Calculated properties

cadmium thiogallate (CdGa₂S₄) [No. 5], S-site P (P_S) | the study of a defect (r2SCAN, against HSE06's band edges) | mid-gap defect formation energy in the most favourable chemical-potential limit: 1.30 eV
Ti₃VC₃N [No. 221] | r2SCAN meta-GGA | enthalpy of formation: -1.13 eV atom⁻¹
Sr₆CdZr(BO₃)₆ [No. 148] | r2SCAN meta-GGA | shear elastic modulus: 41 GPa | Young's modulus E: 105 GPa
CsLi3Ba3Pt3 [P4/nmm] | r2SCAN+rVV10 | volume: 30.5 A^3/atom
copper molybdate-III [No. 2], neutral O vacancy (V_O) | r2SCAN meta-GGA | change in net spin moment caused by a single vacancy: 0.76 Bohr magnetons
Ir₈B₈I [No. 12], (001) face | r2SCAN meta-GGA | γ_surf: 0.02 J/m²
NiIr4Ga3 [I4/mmm] | r2SCAN meta-GGA | enthalpy of formation: -0.34 eV atom⁻¹
Ga15PbSnSb15 [R3m] | r2SCAN+rVV10 | calculated density: 5.71 g cm⁻³ | decomposition energy (negative if stable): 25 meV atom⁻¹ | E_coh per atom: 3.09 eV atom⁻¹
RbIr₄GaAl₂Ge [No. 129] | r2SCAN+rVV10 | enthalpy of formation: -0.62 eV atom⁻¹
Ta₄Nb₃C₆ [No. 146] | r2SCAN meta-GGA | total magnetic moment per atom: 0.00 Bohr magnetons per atom
KNaLiBiO₄ [No. 13] | r2SCAN+rVV10 | volume: 13.1 A^3/atom
CsSiB₂ [No. 139] | r2SCAN+rVV10 | total magnetic moment per atom: 0.00 Bohr magnetons per atom
Fe₅Al₃B₂ [No. 127] | r2SCAN meta-GGA | shear elastic modulus: 53 GPa | Young's modulus E: 143 GPa
SnO(SO4) [C2/c] | r2SCAN meta-GGA | calculated density: 4.15 g cm⁻³ | decomposition energy (negative if stable): 24 meV atom⁻¹ | E_coh per atom: 4.43 eV atom⁻¹
CdBeS₂ [No. 122] | r2SCAN+rVV10 | decomposition energy (negative if stable): 29 meV atom⁻¹
WMo6Be6B8 [P63/m] | r2SCAN meta-GGA | enthalpy of formation: -0.38 eV atom⁻¹
BaMg₃Al₂Si₂O₁₀F₂ [No. 2] | r2SCAN meta-GGA | total magnetic moment per atom: 0.00 Bohr magnetons per atom
Ti₂TaAuHgC₂ [No. 10] | DFT (PBEsol) | bulk modulus: 173 GPa
LiZrPd [P4/nmm], interstitial H | BEEF-vdW | single-atom hydrogen binding energy in the host: 0.58 eV | volume change on inserting one H atom: 3.0 Å³ | change in total cell magnetisation on addition of one hydrogen atom: 0.00 Bohr magnetons
Ca₅Mg₄N₆ [No. 12], Ca-site La (La_Ca) | a hydrogen-like model (on r2SCAN's band mass) (remark: a hydrogen-like estimate) | lanthanum donor binding energy below the conduction band edge with the HSE06 hybrid functional: 0.01 eV | deepest defect level from the nearest band edge (HSE06): 0.01 eV
In₁₆Sn₁₆O₅₅Se [No. 215] | HSE06 hybrid DFT | calculated band gap including spin-orbit coupling: 2.02 eV
Au₂In₂₂ZrGe₈S₄₄ [No. 2], spin polarisation off | r2SCANh | enthalpy of formation: -0.62 eV atom⁻¹
Ca₆Y₂O₉ [No. 164] | r2SCAN meta-GGA | bulk modulus: 122 GPa
PtIn7V7O28(SO4) [P1] | r2SCANh | total magnetic moment per atom: 0.00 Bohr magnetons per atom